Formula  Space group  Case  Theory  Remark  Formation energy relative to that of another arrangement of the same pair [eV]  Formation energy relative to that of C's most stable site (extreme Ti-rich limit, where a native defect costs no energy) [eV]  Formation energy relative to that of C's most stable site (extreme Si-rich limit, where a native defect costs no energy) [eV]  Formation energy relative to that of C's most stable site (chemical potentials midway between their two extremes) [eV]
TiSi  Pnma, no. 62  vacancy–carbon complex (V_Ti–C_i), in a hole beside the vacant site  RPBE  not checked against measurements  -0.24  4.71  0.00  1.51